First-principles data

Randomly placed Si atoms on Hf sites in cubic HfN [Fm-3m] (5.8 per 100 lattice sites, or 12% of the Hf sites) was studied in r2SCAN on PBEsol geometries, where its density of states at the Fermi level equals 0.28 states/(eV atom).
Within r2SCAN, a free-standing 0.61 nm thick (100) film of Al3Sc [Pm-3m] (3 atomic layers, both faces Al-terminated) is found to have a density of states at the Fermi level of 0.575 states/(eV atom).